Relaxed structures from a DFT study of Mo on Ga's site in GaAlSb2 (P-4m2)

They can include metastable forms and reference structures, such as a clean host or a free molecule. Learned potentials proposed many of the starting structures, and made any amorphous part.

A periodic cell (Al12Ga11MoSb24, charge -1), relaxed in DD-RSH-CAM with forces of up to 0.13 eV/Å left:
48
Lattice="-4.3383 -8.6766 -6.1288 4.3383 -8.6766 6.1288 -8.6766 4.3383 6.1288" pbc="T T T"
Al -2.194 -10.864 -3.073
Al -6.508 -6.492 -3.07
Al -2.186 -6.48 -3.076
Sb -2.171 -8.67 -1.568
Sb -2.171 -13.031 -1.548
Sb -6.521 -8.669 -1.547
Sb -6.523 -4.334 -1.529
Sb -2.162 -4.324 -1.543
Ga -0.017 -13.056 0.005
Ga -4.335 -8.667 -0.027
Ga -0.023 -8.676 -0.004
Ga -8.713 -4.334 -0.026
Ga -4.337 -4.325 -0.011
Ga -0.01 -4.302 0.01
Sb -0.007 -15.232 1.527
Sb -0.006 -10.86 1.502
Sb -4.338 -10.836 1.506
Sb -8.693 -6.504 1.522
Sb -4.343 -6.502 1.519
Sb -0.006 -6.499 1.508
Sb -8.695 -2.166 1.516
Sb -4.342 -2.161 1.527
Sb -0.012 -2.118 1.519
Al -6.504 -10.865 3.046
Al -6.523 -2.165 3.047
Al -2.171 -10.853 3.052
Al 2.148 -10.843 3.05
Al -6.522 -6.51 3.053
Al -2.172 -6.512 3.058
Al 2.151 -6.526 3.056
Al -2.165 -2.181 3.066
Sb -6.56 -13.016 4.593
Sb -6.537 -8.688 4.567
Sb -2.184 -8.686 4.585
Sb 2.19 -8.69 4.592
Sb -6.526 -4.336 4.58
Sb -2.194 -4.348 4.597
Sb -6.527 0.004 4.574
Ga -4.365 -8.679 6.107
Ga 0.007 -8.679 6.098
Mo 4.32 -8.669 6.113
Ga -4.362 -4.348 6.134
Ga -0.004 -4.344 6.118
Ga -4.357 0.003 6.116
Sb -0.007 -6.517 7.645
Sb -4.354 -2.165 7.648
Sb -4.353 -6.523 7.653
Al -2.169 -6.495 9.181

A periodic cell (Al12Ga11MoSb24, charge -1, net moment 4 μB), relaxed in DD-RSH-CAM:
48
Lattice="-4.3383 -8.6766 -6.1288 4.3383 -8.6766 6.1288 -8.6766 4.3383 6.1288" pbc="T T T"
Al -2.162 -10.874 -3.034
Al -6.525 -6.479 -3.045
Al -2.168 -6.466 -3.037
Sb -2.156 -8.667 -1.561
Sb -2.176 -13.059 -1.547
Sb -6.523 -8.668 -1.542
Sb -6.492 -4.313 -1.518
Sb -2.148 -4.291 -1.532
Ga -0.032 -13.106 0.011
Ga -4.329 -8.66 -0.034
Ga -0.016 -8.676 -0.004
Ga -8.674 -4.325 -0.023
Ga -4.317 -4.32 -0.003
Ga 0.004 -4.253 0.012
Sb -0.018 -10.884 1.481
Sb -4.332 -10.832 1.485
Sb -8.695 -6.5 1.519
Sb -4.354 -6.502 1.519
Sb -0.031 -6.472 1.48
Sb -8.7 -2.163 1.526
Sb -4.341 -2.154 1.528
Sb -0.005 -15.22 1.624
Sb 0.009 -2.139 1.625
Al -6.488 -10.864 3.024
Al -2.174 -10.85 3.044
Al 2.128 -10.837 3.027
Al 2.119 -6.522 3.023
Al -6.53 -6.52 3.057
Al -2.181 -6.511 3.051
Al -6.522 -2.156 3.052
Al -2.179 -2.183 3.085
Sb -6.433 -13.018 4.524
Sb 2.076 -8.678 4.511
Sb -6.552 -8.703 4.572
Sb -2.225 -8.684 4.575
Sb -2.204 -4.358 4.601
Sb -6.527 -4.337 4.575
Sb -6.514 0.019 4.577
Ga -4.387 -8.679 6.112
Ga -0.028 -8.692 6.069
Ga -4.369 -4.356 6.137
Ga -0.01 -4.354 6.117
Ga -4.35 -0.004 6.128
Sb 0.012 -6.541 7.624
Sb -4.354 -6.524 7.665
Sb -4.356 -2.179 7.659
Al -2.144 -6.497 9.155
Mo -4.355 -4.341 12.202

A periodic cell (Al12Ga11MoSb24, charge -2, net moment 3 μB), relaxed in DD-RSH-CAM:
48
Lattice="-4.3383 -8.6766 -6.1288 4.3383 -8.6766 6.1288 -8.6766 4.3383 6.1288" pbc="T T T"
Al -6.507 -6.487 -3.051
Al -2.178 -10.869 -3.024
Al -2.173 -6.467 -3.028
Sb -2.155 -8.665 -1.551
Sb -2.153 -13.06 -1.542
Sb -6.525 -8.664 -1.532
Sb -6.479 -4.307 -1.533
Sb -2.111 -4.288 -1.533
Ga -4.329 -8.659 -0.027
Ga -0.025 -8.676 0.017
Ga -8.663 -4.327 -0.033
Ga -4.295 -4.318 -0.014
Ga -0.029 -13.184 0.079
Ga 0.018 -4.184 0.08
Sb -0.024 -10.898 1.453
Sb -4.334 -10.834 1.484
Sb -8.703 -6.501 1.525
Sb -4.363 -6.498 1.519
Sb -0.035 -6.462 1.46
Sb -8.703 -2.163 1.524
Sb -4.342 -2.162 1.535
Sb 0.003 -15.373 1.618
Sb 0.011 -1.99 1.608
Al -6.491 -10.853 3.027
Al -2.166 -10.837 3.037
Al 2.112 -10.85 3.019
Al -2.18 -6.521 3.043
Al 2.101 -6.517 3.026
Al -6.539 -6.526 3.066
Al -6.528 -2.15 3.059
Al -2.163 -2.166 3.081
Sb -6.428 -13.017 4.513
Sb 2.058 -8.688 4.494
Sb -6.571 -8.703 4.582
Sb -2.224 -8.682 4.582
Sb -2.201 -4.359 4.582
Sb -6.536 -4.336 4.58
Sb -6.522 0.017 4.589
Ga -4.395 -8.677 6.111
Ga -0.028 -8.697 6.08
Ga -4.364 -4.356 6.127
Ga -0.003 -4.354 6.104
Ga -4.353 -0.006 6.135
Sb 0.014 -6.535 7.623
Sb -4.356 -6.52 7.665
Sb -4.365 -2.183 7.661
Al -2.141 -6.507 9.159
Mo -4.364 -4.339 12.113

A periodic cell (Al12Ga11MoSb24, charge -2, net moment 5 μB), relaxed in DD-RSH-CAM with forces of up to 0.15 eV/Å left:
48
Lattice="-4.3383 -8.6766 -6.1288 4.3383 -8.6766 6.1288 -8.6766 4.3383 6.1288" pbc="T T T"
Al -6.488 -6.468 -3.071
Al -2.197 -10.887 -3.045
Al -2.185 -6.434 -3.04
Sb -6.514 -8.665 -1.559
Sb -2.161 -8.659 -1.589
Sb -2.169 -13.067 -1.542
Sb -6.487 -4.313 -1.518
Sb -2.128 -4.282 -1.511
Ga -0.05 -13.082 0.043
Ga -4.321 -8.656 -0.042
Ga -0.028 -8.676 -0.012
Ga -8.668 -4.32 -0.023
Ga -4.31 -4.313 -0.003
Ga 0.002 -4.281 0.052
Sb -0.038 -10.86 1.471
Sb -4.335 -10.83 1.476
Sb -8.705 -6.501 1.526
Sb -4.356 -6.499 1.522
Sb -0.035 -6.503 1.486
Sb -8.701 -2.159 1.536
Sb -4.335 -2.151 1.531
Sb 0.017 -15.171 1.593
Sb 0.003 -2.181 1.589
Al -6.482 -10.865 3.038
Al -2.181 -10.846 3.042
Al 2.102 -10.841 3.026
Al 2.102 -6.549 3.045
Al -6.537 -6.52 3.062
Al -2.184 -6.517 3.055
Al -2.154 -2.192 3.07
Al -6.516 -2.148 3.056
Sb -6.415 -13.014 4.517
Sb 2.088 -8.706 4.504
Sb -6.575 -8.697 4.585
Sb -2.24 -8.687 4.582
Sb -2.21 -4.359 4.602
Sb -6.523 -4.334 4.58
Sb -6.524 0.018 4.594
Ga -0.016 -8.697 6.05
Ga -4.402 -8.676 6.117
Ga -0.007 -4.36 6.11
Ga -4.343 -0.007 6.129
Ga -4.365 -4.358 6.151
Sb 0.025 -6.548 7.616
Sb -4.357 -6.529 7.682
Sb -4.362 -2.175 7.675
Al -2.126 -6.492 9.166
Mo -4.34 -4.335 12.172

A periodic cell (Al12Ga11MoSb24, charge +3), relaxed in DD-RSH-CAM:
48
Lattice="-4.3383 -8.6766 -6.1288 4.3383 -8.6766 6.1288 -8.6766 4.3383 6.1288" pbc="T T T"
Al -6.524 -6.548 -3.075
Sb -6.519 -4.359 -1.58
Sb -2.197 -12.995 -1.526
Sb -6.488 -8.689 -1.531
Sb -2.172 -8.673 -1.508
Sb -2.189 -4.323 -1.518
Ga -4.356 -12.989 0.001
Ga -4.345 -8.683 0.011
Ga -8.635 -4.371 0.027
Ga -4.369 -4.363 -0.009
Mo -0.04 -17.289 0.053
Sb 0.039 -15.111 1.511
Sb -8.675 -6.547 1.532
Sb -4.335 -6.512 1.532
Sb -8.655 -2.174 1.508
Sb -4.338 -2.193 1.525
Sb 0.01 -2.128 1.451
Sb -4.352 -10.858 1.554
Sb -0.005 -10.814 1.556
Sb 0.002 -6.512 1.563
Al -6.53 -10.829 3.046
Al -6.497 -6.513 3.046
Al -2.181 -10.85 3.058
Al -10.819 -6.488 3.069
Al -2.178 -6.496 3.062
Al -10.779 -2.18 3.081
Al -6.503 -2.198 3.053
Al -2.193 -2.171 3.065
Sb -6.467 -8.687 4.578
Sb -2.162 -8.679 4.56
Sb -6.501 -4.356 4.597
Sb -2.156 -4.337 4.579
Sb -6.489 -0.017 4.592
Sb -6.622 -13.056 4.679
Sb 2.195 -8.684 4.669
Ga -8.656 -8.58 6.044
Ga -4.316 -8.675 6.119
Ga -8.653 -4.32 6.12
Ga -4.325 -4.326 6.098
Ga -8.663 -0.068 6.071
Ga -4.325 -0.025 6.111
Ga -0.087 -8.672 6.192
Sb -4.336 -6.498 7.627
Sb -0.009 -6.476 7.666
Sb -4.346 -2.191 7.656
Al -2.189 -6.556 9.157
Al -6.478 -6.537 9.155
Al -6.487 -2.118 9.187

A periodic cell (Al12Ga11MoSb24, charge +3, net moment 2 μB), relaxed in DD-RSH-CAM:
48
Lattice="-4.3383 -8.6766 -6.1288 4.3383 -8.6766 6.1288 -8.6766 4.3383 6.1288" pbc="T T T"
Al -6.527 -6.519 -3.074
Sb -2.179 -12.992 -1.518
Sb -6.498 -8.684 -1.529
Sb -2.155 -8.677 -1.524
Sb -6.513 -4.359 -1.532
Sb -2.169 -4.347 -1.53
Mo -0.014 -17.317 0.018
Ga -4.323 -8.683 -0.032
Ga -8.668 -4.349 -0.005
Ga -4.338 -4.349 -0.035
Sb 0 -15.115 1.548
Sb -8.672 -6.527 1.536
Sb -8.676 -2.181 1.53
Sb -4.342 -2.191 1.538
Sb 0.002 -2.193 1.518
Sb -4.331 -10.84 1.558
Sb 0.007 -10.832 1.557
Sb -4.326 -6.511 1.551
Sb 0.008 -6.504 1.557
Al -10.834 -6.5 3.045
Al -6.498 -6.51 3.04
Al -6.507 -2.183 3.038
Al -2.18 -2.17 3.042
Al -6.51 -10.842 3.05
Al -2.161 -10.85 3.059
Al -2.16 -6.504 3.057
Al -10.823 -2.172 3.053
Sb -6.503 -13.025 4.589
Sb -6.498 -8.674 4.593
Sb -2.182 -8.684 4.601
Sb 2.14 -8.677 4.604
Sb -6.518 -4.343 4.606
Sb -2.177 -4.324 4.608
Sb -6.502 -0.021 4.59
Ga -4.34 -8.671 6.109
Ga -0.036 -8.674 6.142
Ga -8.668 -8.621 6.09
Ga -8.669 -4.33 6.137
Ga -4.347 -4.341 6.098
Ga -0.007 -4.329 6.11
Ga -8.668 -0.03 6.091
Ga -4.335 -0.02 6.091
Sb -4.339 -6.509 7.667
Sb -0.011 -6.501 7.674
Sb -4.34 -2.171 7.674
Al -6.492 -6.519 9.18
Al -2.182 -6.529 9.181
Al -6.496 -2.146 9.189

A periodic cell (Al12Ga11MoSb24, charge -3), relaxed in DD-RSH-CAM with forces of up to 0.20 eV/Å left:
48
Lattice="-4.3383 -8.6766 -6.1288 4.3383 -8.6766 6.1288 -8.6766 4.3383 6.1288" pbc="T T T"
Al -2.255 -10.87 -3.053
Al -6.519 -6.443 -3.047
Al -2.254 -6.449 -3.047
Sb -2.15 -8.657 -1.558
Sb -6.524 -8.646 -1.561
Sb -2.166 -13.045 -1.541
Sb -6.505 -4.276 -1.49
Sb -2.13 -4.301 -1.511
Ga -4.33 -8.652 -0.04
Ga -0.026 -8.682 0.039
Ga -8.686 -4.321 0.015
Ga -4.309 -4.295 0.022
Ga -0.042 -13.136 0.099
Ga 0.007 -4.229 0.109
Sb -0.058 -15.377 1.545
Sb 0.015 -10.871 1.526
Sb -4.33 -10.834 1.472
Sb -8.723 -6.509 1.548
Sb -4.36 -6.501 1.528
Sb 0.003 -6.499 1.533
Sb -4.346 -2.133 1.548
Sb -0.045 -1.962 1.51
Sb -8.737 -2.158 1.557
Al -6.5 -10.814 2.997
Al -2.175 -10.827 3.052
Al 2.159 -10.795 3.106
Al 2.151 -6.588 3.114
Al -6.541 -6.529 3.077
Al -2.185 -6.539 3.064
Al -2.159 -2.181 3.077
Al -6.539 -2.15 3.061
Sb -6.357 -13.019 4.406
Sb -6.579 -8.699 4.595
Sb -2.175 -8.69 4.599
Sb -2.204 -4.374 4.595
Sb -6.542 -4.334 4.588
Sb -6.545 0.016 4.594
Sb 2.425 -8.702 4.701
Mo -8.387 -12.99 6.025
Ga 0.122 -8.721 6.009
Ga -4.375 -8.699 6.094
Ga -4.367 -4.37 6.134
Ga -0.004 -4.39 6.128
Ga -4.354 0.005 6.114
Sb 0.021 -6.582 7.616
Sb -4.38 -2.167 7.644
Sb -4.379 -6.547 7.652
Al -2.157 -6.542 9.121

A periodic cell (Al12Ga11MoSb24, charge -3, net moment 4 μB), relaxed in DD-RSH-CAM:
48
Lattice="-4.3383 -8.6766 -6.1288 4.3383 -8.6766 6.1288 -8.6766 4.3383 6.1288" pbc="T T T"
Al -2.212 -10.891 -3.023
Al -6.502 -6.461 -3.05
Al -2.19 -6.418 -3.019
Sb -2.161 -8.65 -1.586
Sb -2.14 -13.074 -1.529
Sb -6.518 -8.655 -1.549
Sb -6.457 -4.302 -1.511
Sb -2.091 -4.274 -1.489
Ga -8.672 -8.682 0.019
Ga -0.035 -8.671 -0.001
Ga -4.32 -8.645 -0.04
Ga -8.664 -4.321 -0.032
Ga -4.278 -4.313 0.022
Ga -0.013 -13.094 0.093
Ga 0.041 -4.267 0.113
Sb -4.323 -10.808 1.466
Sb -0.021 -10.847 1.48
Sb -8.727 -6.494 1.529
Sb -4.366 -6.512 1.53
Sb -0.031 -6.514 1.507
Sb -8.72 -2.167 1.534
Sb -4.347 -2.142 1.544
Sb 0.006 -15.215 1.623
Sb -0.011 -2.116 1.603
Al -6.473 -10.836 3.018
Al -2.172 -10.837 3.045
Al 2.12 -10.842 3.044
Al 2.116 -6.561 3.072
Al -6.552 -6.541 3.067
Al -2.189 -6.537 3.067
Al -2.166 -2.181 3.089
Al -6.538 -2.138 3.062
Sb -6.366 -13.018 4.442
Sb 2.178 -8.718 4.539
Sb -6.55 -8.704 4.598
Sb -2.198 -8.698 4.597
Sb -2.196 -4.364 4.594
Sb -6.537 -4.339 4.573
Sb -6.511 0.019 4.604
Ga 0.044 -8.714 6.049
Mo -8.553 -12.993 6.052
Ga -4.367 -8.682 6.126
Ga -4.365 -4.359 6.142
Ga 0.011 -4.364 6.127
Sb 0.032 -6.573 7.608
Sb -4.359 -6.528 7.671
Sb -4.367 -2.183 7.673
Al -2.124 -6.525 9.144

A periodic cell (Al12Ga11MoSb24, charge -1, net moment 2 μB), relaxed in DD-RSH-CAM:
48
Lattice="-4.3383 -8.6766 -6.1288 4.3383 -8.6766 6.1288 -8.6766 4.3383 6.1288" pbc="T T T"
Al -2.194 -10.857 -3.045
Al -6.541 -6.475 -3.01
Al -2.182 -6.473 -3.042
Sb -2.145 -13.037 -1.537
Sb -6.52 -8.666 -1.518
Sb -2.15 -8.663 -1.549
Sb -6.523 -4.302 -1.499
Sb -2.148 -4.311 -1.517
Ga -4.319 -8.655 -0.021
Ga -0.005 -8.678 0.015
Ga -8.728 -4.326 -0.022
Ga -4.33 -4.322 0.009
Ga -0.011 -13.12 0.061
Ga -0.003 -4.246 0.062
Sb 0.015 -10.874 1.508
Sb -4.309 -10.83 1.49
Sb -8.707 -6.5 1.529
Sb -4.346 -6.502 1.536
Sb 0.008 -6.492 1.514
Sb -8.71 -2.159 1.523
Sb -4.342 -2.156 1.54
Sb -0.047 -15.285 1.625
Sb -0.049 -2.06 1.595
Al -6.485 -10.82 2.997
Al -2.153 -10.843 3.055
Al -6.533 -6.516 3.065
Al -2.162 -6.519 3.058
Al 2.165 -6.529 3.068
Al -6.532 -2.157 3.054
Al -2.196 -2.18 3.115
Sb -6.467 -13.019 4.433
Sb -6.543 -8.697 4.583
Sb -2.15 -8.684 4.592
Sb 2.27 -8.701 4.589
Sb -2.187 -4.367 4.61
Sb -6.523 -4.334 4.581
Sb -6.536 0.01 4.589
Mo -8.552 -12.998 6.1
Ga -4.349 -8.687 6.092
Ga 0.074 -8.698 6.074
Ga -4.358 -4.356 6.132
Ga 0.013 -4.351 6.118
Ga -4.363 0.006 6.127
Sb -4.345 -6.537 7.643
Sb 0.028 -6.54 7.623
Sb -4.355 -2.17 7.644
Al -2.142 -6.543 9.126
Al -6.504 -6.513 9.181

A periodic cell (Al12Ga11MoSb24, charge -1, net moment 4 μB), relaxed in DD-RSH-CAM:
48
Lattice="-4.3383 -8.6766 -6.1288 4.3383 -8.6766 6.1288 -8.6766 4.3383 6.1288" pbc="T T T"
Al -2.16 -10.87 -3.017
Al -6.529 -6.472 -3.023
Al -2.16 -6.457 -3.021
Sb -2.156 -13.059 -1.533
Sb -6.519 -8.664 -1.526
Sb -2.147 -8.66 -1.547
Sb -6.481 -4.306 -1.503
Sb -2.138 -4.289 -1.507
Ga -0.014 -13.113 0.029
Ga -4.32 -8.654 -0.024
Ga -0.005 -8.676 0.011
Ga -8.673 -4.326 -0.019
Ga -4.311 -4.321 0.017
Ga 0.013 -4.246 0.036
Sb 0.005 -10.885 1.495
Sb -4.313 -10.831 1.488
Sb -8.702 -6.5 1.525
Sb -4.348 -6.503 1.536
Sb -0.014 -6.473 1.498
Sb -8.703 -2.161 1.525
Sb -4.339 -2.152 1.54
Sb 0.01 -2.13 1.643
Sb -0.005 -15.217 1.655
Al -6.478 -10.857 3.011
Al -2.156 -10.851 3.048
Al 2.151 -10.84 3.041
Al 2.134 -6.53 3.044
Al -6.535 -6.52 3.062
Al -2.17 -6.511 3.06
Al -6.529 -2.156 3.054
Al -2.183 -2.177 3.101
Sb -6.399 -13.028 4.488
Sb 2.135 -8.686 4.537
Sb -6.543 -8.707 4.573
Sb -2.194 -8.686 4.578
Sb -2.191 -4.358 4.609
Sb -6.524 -4.337 4.578
Sb -6.518 0.016 4.583
Mo -8.615 -13.004 6.093
Ga -4.367 -8.684 6.1
Ga 0.011 -8.7 6.067
Ga -4.362 -4.356 6.135
Ga 0.005 -4.355 6.122
Ga -4.354 -0.003 6.135
Sb 0.028 -6.546 7.621
Sb -4.346 -6.532 7.655
Sb -4.354 -2.179 7.66
Al -2.133 -6.518 9.137

A periodic cell (Al12Ga11MoSb24, charge -2, net moment 1 μB), relaxed in DD-RSH-CAM with forces of up to 0.11 eV/Å left:
48
Lattice="-4.3383 -8.6766 -6.1288 4.3383 -8.6766 6.1288 -8.6766 4.3383 6.1288" pbc="T T T"
Al -2.219 -10.866 -3.055
Al -2.208 -6.459 -3.05
Al -6.516 -6.467 -3.04
Sb -2.15 -8.661 -1.561
Sb -2.15 -13.041 -1.543
Sb -6.519 -8.659 -1.54
Sb -6.512 -4.303 -1.502
Sb -2.131 -4.309 -1.52
Ga -4.321 -8.655 -0.033
Ga -0.016 -8.679 0.021
Ga -8.706 -4.323 -0.014
Ga -4.315 -4.313 0.002
Ga -0.018 -13.118 0.065
Ga 0.003 -4.251 0.076
Sb 0.012 -10.875 1.505
Sb -4.318 -10.831 1.485
Sb -8.708 -6.502 1.536
Sb -4.348 -6.5 1.529
Sb 0.007 -6.494 1.519
Sb -8.714 -2.159 1.534
Sb -4.339 -2.154 1.543
Sb -0.035 -2.035 1.543
Sb -0.033 -15.305 1.58
Al -6.482 -10.843 3.016
Al -2.159 -10.842 3.053
Al 2.155 -10.829 3.073
Al 2.156 -6.559 3.086
Al -6.532 -6.52 3.067
Al -2.168 -6.521 3.061
Al -6.53 -2.152 3.057
Al -2.164 -2.182 3.088
Sb -6.461 -13.022 4.485
Sb -6.549 -8.698 4.582
Sb -2.165 -8.687 4.594
Sb 2.291 -8.706 4.633
Sb -2.198 -4.362 4.606
Sb -6.527 -4.333 4.585
Sb -6.534 0.015 4.59
Mo -8.546 -12.991 6.085
Ga -4.36 -8.686 6.1
Ga 0.073 -8.702 6.063
Ga -4.361 -4.361 6.143
Ga 0.008 -4.361 6.116
Ga -4.355 0.004 6.124
Sb 0.022 -6.545 7.624
Sb -4.356 -6.539 7.66
Sb -4.358 -2.169 7.653
Al -2.143 -6.519 9.143

A periodic cell (Al12Ga11MoSb24, charge -2, net moment 5 μB), relaxed in DD-RSH-CAM:
48
Lattice="-4.3383 -8.6766 -6.1288 4.3383 -8.6766 6.1288 -8.6766 4.3383 6.1288" pbc="T T T"
Al -6.491 -6.458 -3.056
Al -2.199 -10.89 -3.041
Al -2.186 -6.429 -3.033
Sb -6.508 -8.662 -1.556
Sb -2.154 -8.657 -1.589
Sb -2.148 -13.065 -1.532
Sb -6.482 -4.307 -1.502
Sb -2.116 -4.287 -1.494
Ga -4.312 -8.653 -0.043
Ga -0.022 -8.672 -0.007
Mo -12.934 -4.325 -0.013
Ga -8.676 -4.318 -0.022
Ga -4.301 -4.314 0.007
Ga -0.028 -13.057 0.055
Ga 0.013 -4.301 0.071
Sb -4.318 -10.825 1.477
Sb -0.012 -10.846 1.488
Sb -8.709 -6.501 1.526
Sb -4.348 -6.501 1.528
Sb -0.013 -6.513 1.508
Sb -8.708 -2.159 1.538
Sb -4.332 -2.151 1.539
Sb 0.013 -15.139 1.615
Sb -0.003 -2.2 1.605
Al -6.47 -10.857 3.03
Al -2.165 -10.846 3.048
Al 2.127 -10.837 3.052
Al 2.13 -6.56 3.07
Al -6.535 -6.522 3.06
Al -2.174 -6.521 3.063
Al -6.521 -2.15 3.054
Al -2.158 -2.196 3.084
Sb -6.401 -13.017 4.492
Sb 2.166 -8.711 4.547
Sb -6.559 -8.696 4.586
Sb -2.21 -8.69 4.591
Sb -2.201 -4.364 4.614
Sb -6.52 -4.335 4.581
Sb -6.524 0.013 4.597
Ga 0.027 -8.701 6.048
Ga -4.382 -8.678 6.116
Ga 0.009 -4.362 6.117
Ga -4.34 -0.007 6.127
Ga -4.363 -4.361 6.156
Sb 0.034 -6.553 7.619
Sb -4.352 -6.535 7.682
Sb -4.354 -2.175 7.674
Al -2.122 -6.504 9.159

A periodic cell (Al12Ga11MoSb24, net moment 1 μB), relaxed in DD-RSH-CAM:
48
Lattice="-4.3383 -8.6766 -6.1288 4.3383 -8.6766 6.1288 -8.6766 4.3383 6.1288" pbc="T T T"
Mo -4.342 -8.672 -6.113
Al -6.518 -6.504 -3.06
Sb -2.168 -13.02 -1.535
Sb -6.503 -8.674 -1.537
Sb -2.166 -8.675 -1.544
Sb -6.507 -4.339 -1.532
Sb -2.158 -4.328 -1.542
Ga -4.332 -8.672 -0.003
Ga 0 -8.677 -0.001
Ga -8.684 -4.34 -0.009
Ga -4.33 -4.336 -0.006
Sb 0.002 -15.201 1.542
Sb -4.335 -10.842 1.529
Sb 0.005 -10.847 1.527
Sb -8.672 -6.511 1.526
Sb -4.334 -6.504 1.526
Sb 0.008 -6.51 1.527
Sb -8.675 -2.168 1.521
Sb -4.337 -2.167 1.523
Sb 0 -2.154 1.533
Al -2.165 -10.85 3.065
Al -6.511 -10.845 3.055
Al -10.836 -6.511 3.065
Al -6.505 -6.508 3.06
Al -2.165 -6.51 3.061
Al -10.83 -2.163 3.065
Al -6.507 -2.171 3.054
Al -2.178 -2.171 3.07
Sb -6.538 -13.015 4.602
Sb -6.513 -8.681 4.581
Sb -2.173 -8.68 4.588
Sb 2.191 -8.682 4.604
Sb -6.512 -4.337 4.584
Sb -2.176 -4.343 4.59
Sb -6.506 -0.004 4.582
Ga -8.676 -8.687 6.125
Ga -4.344 -8.679 6.119
Ga -0.001 -8.675 6.121
Ga -4.346 -4.343 6.125
Ga -0.003 -4.334 6.128
Ga -8.671 0.006 6.123
Ga -4.339 -0.001 6.123
Sb -4.338 -6.513 7.651
Sb -0.008 -6.505 7.656
Sb -4.341 -2.172 7.65
Al -6.501 -6.513 9.183
Al -2.175 -6.512 9.189
Al -6.502 -2.165 9.19

A periodic cell (Al12Ga11MoSb24, net moment 3 μB), relaxed in DD-RSH-CAM:
48
Lattice="-4.3383 -8.6766 -6.1288 4.3383 -8.6766 6.1288 -8.6766 4.3383 6.1288" pbc="T T T"
Al -2.131 -10.87 -3.002
Al -6.522 -6.491 -3.025
Al -2.127 -6.471 -3.005
Sb -2.156 -13.058 -1.523
Sb -6.507 -8.674 -1.528
Sb -2.149 -8.669 -1.532
Sb -6.549 -4.321 -1.508
Sb -2.171 -4.29 -1.51
Ga -4.325 -8.663 -0.01
Ga -8.751 -4.332 -0.004
Ga -4.352 -4.33 0.01
Mo -0.037 -0.002 0.041
Sb -0.008 -10.88 1.497
Sb -4.325 -10.836 1.51
Sb -8.689 -6.506 1.529
Sb -4.34 -6.505 1.533
Sb -0.015 -6.478 1.495
Sb -8.686 -2.163 1.53
Sb -4.322 -2.156 1.53
Sb 0.029 -15.178 1.655
Sb 0.026 -2.178 1.657
Al -6.503 -10.835 3.016
Al -6.506 -2.162 3.049
Al -2.164 -10.855 3.056
Al -6.515 -6.51 3.059
Al -2.164 -6.508 3.059
Al -2.184 -2.186 3.108
Sb -6.562 -13.013 4.517
Sb 2.192 -8.677 4.466
Sb -6.505 -8.693 4.574
Sb -2.139 -8.686 4.578
Sb -2.184 -4.361 4.612
Sb -6.511 -4.335 4.578
Sb -6.514 0.011 4.576
Ga -8.667 -8.745 6.127
Ga -4.325 -8.691 6.102
Ga 0.062 -8.682 6.094
Ga -4.355 -4.352 6.133
Ga -8.67 -4.338 6.131
Ga 0.004 -4.343 6.129
Ga -4.347 0.008 6.12
Ga -8.673 0.066 6.129
Sb -4.34 -6.535 7.638
Sb 0.023 -6.523 7.644
Sb -4.343 -2.165 7.633
Al -6.519 -6.534 9.135
Al -2.161 -6.521 9.147
Al -6.522 -2.146 9.133
